Compound  Space group  Case  Theory  Result
niobium titanium sulfide (NbTiS₄)  -  sheet, same cell size and shape as NbWS₄  GGA-PBE  magnetic moment 0.16 μ_B/atom
zinc indium aluminum oxide (Zn₃InAlO₆)  #160  +0.5% equibiaxial strain in (0001)  HSEsol  calculated smallest direct gap 2.979 eV